{"compound": "CeNi2In", "space_group": "No. 225", "method": "DFT (r2SCAN)", "ΔEf [eV atom⁻¹]": -0.3}